First-principles data

* SnLu₂Te (I4̄2d), lattice parameters set to In₂SnTe values: HSE calculated minimum direct band gap 0.673 eV
* Ag₂PbGeS₃Se (P2₁): HSE calculated minimum direct band gap 1.961 eV
* HfSrS₃ (R3̄): HSE12 calculated minimum direct band gap 3.811 eV, median optical transition energy 7.069 eV
* hexagonal GeSb4Te7 (P-3m1), +1.5% shear strain between [0001] and [1-100]: SCAN0 calculated minimum direct band gap 1.104 eV
* Sc₄Sr₃O₉ (R3): DD-r²SCANH calculated minimum direct band gap 6.000 eV
* orthorhombic Ta₃N₅: HSE12s calculated minimum direct band gap 2.515 eV
* YSeCl (Pmmn): r²SCAN calculated minimum direct band gap 2.791 eV
* C7H3F2N (P21/m), at 1.5 GPa: PBEsol0 calculated minimum direct band gap 5.138 eV
* Sn₄Mg₃GeO₈ (Pm), 6 GPa: r²SCAN0 calculated minimum direct band gap 1.711 eV
* InAlS2Se (Cmc21), -1.5% biaxial strain in the (010) plane: DD-r²SCANH calculated minimum direct band gap 3.325 eV
* β-B₂O₃: r²SCAN calculated minimum direct band gap 9.607 eV
* HgI (I4/mmm): mBJ calculated minimum direct band gap 2.486 eV